Computed values

MgHg4Se2S2Te (C2) by MS1 (remark: doubtful: it includes the strain energy of another functional's geometry) → ΔH_mix relative to MgHg₄S₄Te (I4̄m2) and MgHg₄Se₄Te (I4̄m2) -11.92 meV atom⁻¹